Computed values

[rev-vdW-DF2] solid Hf2(thd)2(OiPr)6, molecular crystal, space group P-1, 1 formula unit per primitive cell, an ordered model of a disordered crystal (remark: this method missed its lab check on differences between like compounds; melting and decomposition are ignored; this method overstates metal-organics' vapor pressures, on average over tenfold; a very soft mode may overstate the entropy and pressure; this functional's sublimation energies depend on the pseudopotentials): log10(p_vap/Pa) at 25 °C = -12.8, log10(p_vap/Pa) at 200 °C = 0.0, log10(p_vap/Pa) at 250 °C = 2.1, log10(p_vap/Pa) at 300 °C = 3.8, T_sub(P_vap = 1 Torr) = 524 K
[PBE0-D4//rev-vdW-DF2] crystalline Al(acac)3, molecular crystal, space group P21/c, 4 formula units per primitive cell (remark: the same calculation in rev-vdW-DF2 missed its lab check on differences between like compounds; melting and decomposition are ignored; this method overstates metal-organics' vapor pressures, on average over tenfold): log10(p_vap/Pa) at 25 °C = -1.5, log10(p_vap/Pa) at 75 °C = 1.5, log10(p_vap/Pa) at 125 °C = 3.8, log10(p_vap/Pa) at 175 °C = 5.5
[r²SCAN-D4//rev-vdW-DF2] crystalline Sc(acac)3, molecular crystal, space group Pbca, 8 formula units per primitive cell, hypothetical packing copied from the V analogue (remark: the same calculation in rev-vdW-DF2 missed its lab check on differences between like compounds; melting and decomposition are ignored; this method overstates metal-organics' vapor pressures, on average over tenfold): log10(p_vap/Pa) at 25 °C = -2.9, log10(p_vap/Pa) at 75 °C = 0.3, log10(p_vap/Pa) at 125 °C = 2.7, log10(p_vap/Pa) at 175 °C = 4.6
[PBE0-D4//rev-vdW-DF2] solid Nb2(OiPr)8(OMe)2, molecular crystal, space group P-1, 1 formula unit per primitive cell, hypothetical packing copied from the Ta analogue (remark: the same calculation in rev-vdW-DF2 missed its lab check on differences between like compounds; melting and decomposition are ignored; this method overstates metal-organics' vapor pressures, on average over tenfold; a very soft mode may overstate the entropy and pressure): log10(p_vap/Pa) at 25 °C = -0.7, log10(p_vap/Pa) at 75 °C = 2.3, log10(p_vap/Pa) at 125 °C = 4.5, log10(p_vap/Pa) at 175 °C = 6.3, T_sub(P_vap = 1 Torr) = 345 K
[r²SCAN+rVV10//rev-vdW-DF2] solid Dy(C5H5)2Cl, chain structure, space group P212121, 4 formula units per primitive cell (remark: the same calculation in rev-vdW-DF2 missed its lab check on differences between like compounds; melting and decomposition are ignored; a very soft mode may overstate the entropy and pressure): log10(p_vap/Pa) at 25 °C = -8.6, log10(p_vap/Pa) at 175 °C = 0.1, log10(p_vap/Pa) at 225 °C = 1.8, log10(p_vap/Pa) at 275 °C = 3.2, T_sub(P_vap = 1 Torr) = 508 K